{"formula": "one Sb atom on a free-standing pristine HfS2 monolayer with the octahedral 1T structure", "case": "at the transition state for passing through", "xc": "r²SCAN+rVV10", "distance from the sheet's mid-plane [Å]": 0.48, "Bader charge of Sb [e]": 0.23, "Hirshfeld moment of Sb [μB]": 0.18, "net spin moment [μB]": 1, "shortest Sb-S distance [Å]": 2.47, "shortest Sb-Hf distance [Å]": 2.69}
{"formula": "single Ar atom on a pristine freestanding hexagonal SiO2 bilayer", "case": "in its physisorption well", "xc": "r²SCAN+rVV10", "distance from the sheet's mid-plane [Å]": 4.42, "Bader charge of Ar [e]": 0.00, "shortest distance from the guest Ar to the sheet's O [Å]": 3.47, "largest displacement of an atom of the sheet [Å]": 0.03, "net spin moment [μB]": 0.00}
{"formula": "one Cu atom on free-standing monolayer h-BN with a single B vacancy whose 3 rim atoms are replaced by O", "case": "at the transition state for passing through", "xc": "r²SCAN+rVV10", "distance from the sheet's mid-plane [Å]": 0.52, "Bader charge of Cu [e]": 0.68, "Hirshfeld moment of Cu [μB]": 0.13, "net spin moment [μB]": 1, "shortest Cu-O distance [Å]": 1.84, "shortest Cu-B distance [Å]": 2.28}
{"formula": "single Ca atom on freestanding pristine hexagonal bilayer SiO2", "case": "where it lands", "xc": "r²SCAN+rVV10", "remark": "this method missed its lab check", "distance from the sheet's mid-plane [Å]": 2.83}
{"formula": "single Li atom on suspended pristine single-layer h-BN, 6% biaxial tension applied", "case": "at the transition state for passing through", "xc": "r²SCAN+rVV10", "distance from the sheet's mid-plane [Å]": 0.00, "Bader charge of Li [e]": 0.83, "Hirshfeld moment of Li [μB]": 0.07, "net spin moment [μB]": 1, "shortest Li-N distance [Å]": 1.69, "shortest Li-B distance [Å]": 1.83}
{"formula": "one Ir atom on free-standing monolayer 1H-MoSe2 with one Mo vacancy", "case": "at its deepest site", "xc": "r²SCAN+rVV10", "distance from the sheet's mid-plane [Å]": 0.00, "Bader charge of Ir [e]": 0.08, "Hirshfeld moment of Ir [μB]": 0.17, "net spin moment [μB]": 1, "shortest Ir-Se distance [Å]": 2.45, "shortest Ir-Mo distance [Å]": 3.04}
{"formula": "single V adatom on a free-standing pristine 1H-NbS2 monolayer", "case": "where it lands", "xc": "rev-vdW-DF2", "remark": "the same calculation in r2SCAN+rVV10 missed its lab check", "distance from the sheet's mid-plane [Å]": 2.10}
{"formula": "one Au atom on an ideal, vacancy-free InSe ML membrane (freestanding)", "case": "where it lands", "xc": "r²SCAN+rVV10", "remark": "this method missed its lab check", "distance from the sheet's mid-plane [Å]": 4.30}
{"formula": "Sc single atom on free-standing graphene with a V_C defect whose 3 nearest-neighbour atoms are substituted by N", "case": "at the transition state for passing through", "xc": "r²SCAN+rVV10", "remark": "an electronic state is unsure; the saddle is unconfirmed", "distance from the sheet's mid-plane [Å]": 1.27, "Bader charge of Sc [e]": 1.79, "Hirshfeld moment of Sc [μB]": 0.00, "net spin moment [μB]": 0, "shortest Sc-N distance [Å]": 1.87, "shortest Sc-C distance [Å]": 2.53}
{"formula": "one Ti atom adsorbed on 2% biaxially tensile-strained free-standing monolayer h-BN with a single B vacancy", "case": "where it lands", "xc": "r²SCAN+rVV10", "remark": "this method missed its lab check", "distance from the sheet's mid-plane [Å]": 0.96}
{"formula": "Al/1H-WSe2 free-standing monolayer with a four-Se vacancy cluster made of two adjacent empty columns (one Al atom)", "case": "at its deepest site", "xc": "r²SCAN+rVV10", "distance from the sheet's mid-plane [Å]": 1.40, "Bader charge of Al [e]": 1.41, "Hirshfeld moment of Al [μB]": 0.00, "net spin moment [μB]": 1, "shortest Al-W distance [Å]": 2.48, "shortest Al-Se distance [Å]": 2.52}
{"formula": "single Ta adatom on a free-standing pristine 1H-MoSe2 monolayer", "case": "where it lands", "xc": "r²SCAN+rVV10", "remark": "this method missed its lab check", "distance from the sheet's mid-plane [Å]": 3.15}
{"formula": "Al single atom on divacancy-defective freestanding h-BN monolayer", "case": "where it lands", "xc": "r²SCAN+rVV10", "remark": "this method missed its lab check", "distance from the sheet's mid-plane [Å]": 0.01}
{"formula": "lone molybdenum atom on a free-standing one-layer 1H-MoTe2 membrane with one vacant Te column (two Te atoms missing)", "case": "at the transition state for passing through", "xc": "r²SCAN+rVV10", "remark": "the top is a crossing of two electronic states", "distance from the sheet's mid-plane [Å]": 1.63, "Bader charge of Mo [e]": 0.34, "Hirshfeld moment of Mo [μB]": 0.87, "net spin moment [μB]": 0, "shortest Mo-Mo distance [Å]": 2.34, "shortest Mo-Te distance [Å]": 2.69}
{"formula": "Au adatom on suspended graphene containing a divacancy (DV)", "case": "at the transition state for passing through", "xc": "r²SCAN+rVV10", "distance from the sheet's mid-plane [Å]": 0.09, "Bader charge of Au [e]": 0.59, "shortest Au-C distance [Å]": 1.98, "deformation energy of the sheet [eV]": 3.34}
{"formula": "single Au adatom on a free-standing pristine 1H-WSe2 monolayer", "case": "where it lands", "xc": "r²SCAN+rVV10", "remark": "this method missed its lab check", "distance from the sheet's mid-plane [Å]": 3.78}